Computed values

Calculations on BaScF6 [R-3m] with r2SCAN meta-GGA yield a magnetic moment of 0.12 μ_B/atom.

Calculations on CsCeCrO4 [Imma, orthorhombic] with r²SCAN+U yield an electron density-of-states effective mass of 19 m_e, a N_C (300 K) of 2.1e+21 cm^-3, an energy distance to the next-lowest conduction band with the same spin orientation of 0.00 eV, an energy distance to the bottom of the conduction band of opposite spin of 0.17 eV, an effective mass (holes) of 3.4 m_e and a m*_DOS,h of 3.5 m_e.

Calculations on SrRuRhAs2 [I-4m2, tetragonal] with r2SCAN meta-GGA yield a plasma energy of 3.41 eV, a v_F,rms of 4.93 ×10⁵ m/s, a ρλ of 22.7 ×10⁻¹⁶ Ω m², a minimum plasma energy ħω_p of 2.39 eV, a plasma frequency along the direction where it is highest of 3.81 eV and a product of bulk resistivity and mean free path (ρ_0λ) along the optimal axis of 19.1 ×10⁻¹⁶ Ω m².

With r2SCAN meta-GGA, we obtain for Ca6IrZn [Amm2] a NN Ca–Ir separation of 2.88 Å and a NN Ca–Zn separation of 3.11 Å.

Calculations on NiRh2Pd2 [P-3m1, trigonal] with r2SCAN meta-GGA yield a NN Ni–Pd separation of 2.60 Å and a nearest-neighbour Rh–Rh distance of 2.66 Å.

Calculations on CaLa8Ir4 [C2/m, monoclinic] with r2SCAN meta-GGA yield a volume per atom of 35.2 Å^3/atom.

Calculations on ZnNiP2O7 [P21/c, monoclinic] with r²SCAN+U yield an electron occupation of the 2p subshell per oxygen atom of 5.1 and an occupied O 2p band center relative to the valence band maximum of -3.33 eV.

Calculations on TlBeGaCl4 [P21/m, monoclinic] with r²SCAN+rVV10 yield an electron density-of-states effective mass of 0.98 m_e, a N_C (300 K) of 2.4e+19 cm^-3, an energy distance from the lowest conduction band to the next of 0.15 eV, an effective mass (holes) of 1.3 m_e, a m*_DOS,h of 2.0 m_e and an effective density of states at the valence band edge at 300 K of 7.1e+19 cm^-3.